Task: estimate the AM05 result for HfO2 (P42/nmc, No. 137) (remark: doubtful: it includes the strain energy of another functional's geometry).
Answer: energy relative to the Pca21 structure 24.30 meV/atom